First-principles data

FeCu3 in P4/mmm, No. 123
functional: DFT (r2SCAN)
elastic tensor component C33: 201.4 GPa
elastic tensor component C44: 80.30 GPa
maximum spin magnetic moment on a single atom: 3.122 Bohr magnetons
Voigt-Reuss-Hill Poisson ratio ν_VRH: 0.340

BaCaSi4 in P-3m1, No. 164
functional: r2SCAN-L
enthalpy of formation: -0.4 eV/atom

calcium monoaluminate in P2_1/m, No. 11
functional: B1WC
computed band gap E_g: 6.7 eV

InGa2P3 in Pmm2, No. 25
functional: revTPSS
remark: doubtful: it includes the strain energy of another functional's geometry
enthalpy of formation: -0.3 eV/atom

CsKWO2F4 in Cm, No. 8
functional: r2SCAN+D3(BJ)-ATM
average high-frequency dielectric constant: 2.486
direction-averaged n(0): 1.577

Ti3ZnC in P6_3/mmc, No. 194
functional: DFT (r2SCAN)
enthalpy of formation: -0.5 eV/atom

Ge13C in I-4m2, No. 119
functional: PET-OMat-S (machine-learned potential)
remark: without LO-TO splitting
maximum zone-center phonon frequency (no LO-TO splitting): 451 cm⁻¹

Sr2In2PAs in P-6m2, No. 187
functional: PET-OMat-S (machine-learned potential)
remark: without LO-TO splitting
maximum zone-center phonon frequency (no LO-TO splitting): 186 cm⁻¹

LiBaSb in P6_3/mmc, No. 194
functional: BLYP
computed band gap E_g: 0.9 eV

NaAgC2 in P4/mmm
functional: DFT (r2SCAN)
V/N: 18 Å³/atom

Eu2O2Se in P-3m1, No. 164, -2% uniaxial strain along [11-20]
functional: DFT-PBEsol
frequency of the lowest Γ-point optical mode (negative values denote imaginary frequencies): 97.12 cm⁻¹

gallium orthovanadate in Cmcm, No. 63
functional: PET-OMAD-S (machine-learned potential)
VRH shear modulus G: 57.60 GPa
polycrystalline Young's modulus (Hill): 144.7 GPa
Voigt-Reuss-Hill Poisson ratio ν_VRH: 0.256
longitudinal acoustic velocity (polycrystalline average): 6.287 km/s
aggregate shear-wave velocity V_S: 3.600 km/s
Θ_D (elastic): 527.6 K